First-principles data

Compound	Symmetry	System	Method	Remark	Result
cassiterite (SnO₂)	-	substitutional aluminum impurity at the tin site (Al_Sn), neutral charge state, 1 unpaired electron, defect concentration 1 × 10²⁰ cm⁻³	PBEsol (partly with r2SCAN force constants) + T-matrix and Boltzmann transport	the same calculation in r2SCAN missed its lab check; leaves out scattering by the defect's spin or reorientation; sensitive to a small gap between the defect's levels	mean inverse phonon lifetime at 1.5 THz from the defect mass difference alone 0.50 ns⁻¹; mean inverse phonon lifetime at 2 THz from the defect mass difference alone 1.7 ns⁻¹; mean inverse phonon lifetime at 3 THz from the defect mass difference alone 10 ns⁻¹; mean inverse phonon lifetime at 4 THz from the defect mass difference alone 35 ns⁻¹; mean inverse phonon lifetime at 6 THz from the defect mass difference alone 48 ns⁻¹; mean inverse phonon lifetime at 8 THz from the defect mass difference alone 63 ns⁻¹
wurtzite ZnO	-	substitutional platinum impurity at the zinc site (Pt_Zn), q = -1, S = 1/2, Pt relaxed off-site, no electron-phonon scattering, defect density 1e20 cm⁻³	r2SCAN + T-matrix and Boltzmann transport	this method missed its lab check on dopants that give free carriers; leaves out scattering by the defect's spin or reorientation; the longest shear waves are probably too slow	mean inverse phonon lifetime at 0.5 THz from the defect mass difference alone 0.053 ns⁻¹; mean inverse phonon lifetime at 1 THz from the defect mass difference alone 1.0 ns⁻¹
zinc-blende InAs	F-43m	Au on In's site, neutral, 2 unpaired electrons, 1e20 defects/cm³	HSE06 (partly with r2SCAN force constants) + T-matrix and Boltzmann transport	the same calculation in r2SCAN missed its lab check; leaves out scattering by the defect's spin or reorientation; from a small supercell, whose images affect the defect strongly	mean inverse phonon lifetime at 0.5 THz from the defect mass difference alone 0.032 ns⁻¹; mean inverse phonon lifetime at 1 THz from the defect mass difference alone 1.3 ns⁻¹; mean inverse phonon lifetime at 1.5 THz from the defect mass difference alone 25 ns⁻¹; mean inverse phonon lifetime at 2 THz from the defect mass difference alone 10 ns⁻¹